Calculations on C4H3F2N (Pbca, no. 61) (at 3 GPa) with rVV10 yield a CBM effective mass of 0.66 mₑ.
With PET-OMat-S+D3(BJ) (machine-learned potential), we obtain for ZnN2O6 (Pa-3, no. 205) (uniaxial strain ∥ [110]: -2.4%) a mean atomic volume of 11.9 Å³ per atom.
With DFT-PBEsol, we obtain for Cs4Pb2Cl4IBr3 (Amm2) a reflectance at 589 nm of 14.18 %, a refractive index at 589 nm of 2.208, an imaginary part of the refractive index at 589 nm of 0.001 and a refractive index at 193 nm of 1.828.
With DFT-HSE06, we obtain for Na2SrSe2 (P-3m1) (-1% biaxial strain in the (11-20) plane) an a-axis length of 4.589 Å, a unit-cell edge length c of 7.452 Å, a mass density of 3.532 g/cm^3, a mean nearest-neighbor separation of 2.910 Å, a shortest Se–X distance (X in the first shell) of 2.849 Å and a largest Se–ligand distance in the first coordination shell of 3.181 Å.
With HSE06+D3, we obtain for CH3Cl3Sn (Pnma, no. 62) a largest H–ligand distance in the first coordination shell of 1.087 Å.
Calculations on Sr3Bi2Se6 (R-3m) with r2SCAN+D3(BJ) yield a mean atomic volume of 29.7 Å³ per atom.
With MACE-MPA-0 (machine-learned potential), we obtain for CsRb2TcO4 (I-42m, no. 121) a polycrystalline shear modulus in the Voigt-Reuss-Hill approximation of 6.13 GPa, a polycrystalline Young's modulus (Hill) of 16.90 GPa, an elastic tensor component C11 of 51.98 GPa, an elastic tensor component C12 of 17.38 GPa, an elastic tensor component C13 of 18.34 GPa and an elastic tensor component C33 of 20.65 GPa.
With DFT-r2SCAN, we obtain for HfMoSn2S8 (C2/m, no. 12) ((001)-plane biaxial strain: +1.6%) an a-axis length of 12.81 Å, a b lattice parameter of 7.534 Å, a unit-cell edge length c of 7.081 Å, a mass density of 4.501 g/cm^3, a mean nearest-neighbor separation of 2.492 Å and a shortest Hf–X distance (X in the first shell) of 2.543 Å.
With DFT (LDA), we obtain for RbBrCl2 (R-3m) (+1% biaxial strain in the (0001) plane) a calculated electronic band gap of 2.27 eV.
Calculations on LaLiCdAs2 (P3m1, no. 156) (biaxially strained by +1.5% in the (0001) plane, cell otherwise fixed) with DFT-r2SCAN yield a harmonic average of the effective mass of holes over crystal directions of 0.261 mₑ, an E_strain of 4.676 meV/atom and a mean in-plane stress (negative in compression) of 2.011 GPa.
Calculations on MnRhNiIn (Pmmm) with DFT (LDA) yield an E_MCA (positive: easy axis, negative: easy plane) of -0.078 meV/atom, a Ku of -0.907 MJ/m³, a μ_orb of the most magnetic element of 0.021 Bohr magnetons, a Poisson's ratio (Hill) of 0.326, a polycrystalline longitudinal sound velocity of 5.316 km s⁻¹ and a transverse acoustic velocity vT in polycrystalline form of 2.704 km s⁻¹.
Calculations on Cr7Ge (Pm-3, no. 200) (biaxially strained by +2% in the (111) plane, cell otherwise fixed) with DFT-r2SCAN yield a largest Cr–ligand distance in the first coordination shell of 2.830 Å.